Computed values

Sr3NbO4 (Pm-3m); DFT (PBEsol); mean atomic volume: 14.8 Å³ per atom
SnPbS2 (P4/mmm, tetragonal); MACE-MPA-0 (machine-learned potential); mean atomic volume: 26.2 Å³ per atom